{"formula": "SrMo2O7", "sg": "C2/c", "case": "(100) surface", "xc": "r²SCAN", "specific surface energy [J/m2]": 0.19}
{"formula": "SnO", "sg": "P213", "case": "(211) surface", "xc": "r²SCAN+rVV10", "specific surface energy [J/m2]": 0.59}
{"formula": "BeSc2S4(111) slab", "sg": "Fd-3m, #227", "xc": "r²SCAN", "specific surface energy [J/m2]": 0.77}
{"formula": "PtN2 (platinum dinitride)", "sg": "Pa-3, #205", "case": "(302) facet", "xc": "r²SCAN", "remark": "perhaps lowered by a distortion", "specific surface energy [J/m2]": 2.44}
{"formula": "SnPo(311) slab", "sg": "Fm-3m, #225", "xc": "r²SCAN+rVV10", "specific surface energy [J/m2]": 0.39}
{"formula": "cubic Laves phase TaCr2(100) slab", "case": "nonmagnetic calculation", "xc": "LDA", "specific surface energy [J/m2]": 3.75}
{"formula": "Zr3TiTa16N24(11-3) slab", "sg": "C2/m, #12", "xc": "r²SCAN", "specific surface energy [J/m2]": 2.24}
{"formula": "CsTlGe2Te4(120) slab", "sg": "P2_1/c, #14", "xc": "r²SCAN+rVV10", "specific surface energy [J/m2]": 0.25}
{"formula": "Zn2Sn2AsP3(30-1) slab", "sg": "C2, #5", "xc": "r²SCAN", "specific surface energy [J/m2]": 0.82}
{"formula": "Hf7Cu10(311) slab", "sg": "Cmce, #64", "xc": "r²SCAN", "specific surface energy [J/m2]": 2.16}
{"formula": "ordered W0.5Mo0.5S2(10-13) slab", "sg": "P-6m2, #187", "xc": "r²SCAN+rVV10", "remark": "may be polar", "specific surface energy [J/m2]": 1.39}
{"formula": "perovskite manganese metastannate(010) slab", "sg": "Pnma, #62", "xc": "r²SCAN+U", "specific surface energy [J/m2]": 1.28}
{"formula": "Li2B4O7 (LB4)", "sg": "I4_1cd, #110", "case": "(101) facet, another termination", "xc": "r²SCAN", "remark": "may be polar", "specific surface energy [J/m2]": 1.16}
{"formula": "Sc4Mg4O3", "sg": "F-43m", "case": "(331) surface", "xc": "r²SCAN+rVV10", "specific surface energy [J/m2]": 0.60}
{"formula": "WMo2Tc3Al(001) slab", "sg": "P4_2/mmc, #131", "xc": "r²SCAN", "specific surface energy [J/m2]": 2.72}
{"formula": "La2MgO4(201) slab", "sg": "Pbam, #55", "xc": "r²SCAN", "specific surface energy [J/m2]": 0.64}
{"formula": "CdZn2I6(100) slab", "sg": "Pc, #7", "xc": "r²SCAN+rVV10", "specific surface energy [J/m2]": 0.14}
{"formula": "ZnGa5Al6Nb3O24(40-3) slab", "sg": "Cm, #8", "xc": "r²SCAN", "remark": "may be polar", "specific surface energy [J/m2]": 1.23}
{"formula": "BaLa2Te4(311) slab", "sg": "Fd-3m, #227", "xc": "r²SCAN", "specific surface energy [J/m2]": 0.43}
{"formula": "Zn7InCrSn3ON11", "sg": "Pmn21", "case": "(010) surface, no spin", "xc": "r²SCAN", "specific surface energy [J/m2]": 0.87}
{"formula": "ZnAs2 (zinc diarsenide)", "sg": "P2_1/c, #14", "case": "(20-1) facet", "xc": "r²SCAN", "specific surface energy [J/m2]": 0.57}
{"formula": "NF3 (trifluoramine)", "sg": "R3c, #161", "case": "(02-21) facet", "xc": "r²SCAN+rVV10", "specific surface energy [J/m2]": 0.06}
{"formula": "RuN3Cl2(60-5) slab", "sg": "C2/m, #12", "xc": "r²SCAN+rVV10", "specific surface energy [J/m2]": 0.09}
{"formula": "Nb4BAs3(10-10) slab", "sg": "P6_3/mmc, #194", "xc": "GGA-PBEsol", "specific surface energy [J/m2]": 2.33}